Simulation summary

When a Cd-on-In substitution in bixbyite In2O3 (charge 0, spin 1/2, on the In site with 6 O at a mean 2.19 Å, about C2 symmetry, nucleus: In with 6 O at 2.13 to 2.20 Å, 4.14 Å from the atom with the most spin, mean of 2 alike) is calculated with HSE (remark: the isotropic part lacks core polarization), the principal ¹¹⁵In hyperfine coupling constant of smallest magnitude is -27.1 MHz, the A(¹¹⁵In) principal value (second largest in magnitude) is -27.2 MHz and the ¹¹⁵In hyperfine A-tensor eigenvalue with the largest absolute value is -28.6 MHz.
We ran HSE on Ca on Ga's site next to In on Ga's site in β-Ga2O3 (space group C2/m) (charge +1, spin 1, on the Ga site with 6 O at a mean 2.00 Å and the Ga site with 6 O at a mean 2.00 Å, about C1 symmetry, nucleus: In with 6 O at 2.07 to 2.22 Å, part of the defect, 3.76 Å from the atom with the most spin) (remark: the isotropic part lacks core polarization) and found that its principal ¹¹⁵In hyperfine coupling constant of smallest magnitude is -1.20 MHz, its A(¹¹⁵In) principal value (second largest in magnitude) is -1.78 MHz and its ¹¹⁵In hyperfine A-tensor eigenvalue with the largest absolute value is -1.93 MHz.
We ran HSE on a pair made of a N-on-P substitution and an O-on-P substitution in ZB InP (charge 0, spin 1/2, about Cs symmetry, nucleus: In with 4 P at 2.56 Å, 4.25 Å from the atom with the most spin, mean of 2 alike) (remark: the isotropic part lacks core polarization) and found that its principal ¹¹⁵In hyperfine coupling constant of smallest magnitude is 100 MHz, its A(¹¹⁵In) principal value (second largest in magnitude) is 102 MHz and its ¹¹⁵In hyperfine A-tensor eigenvalue with the largest absolute value is 118 MHz.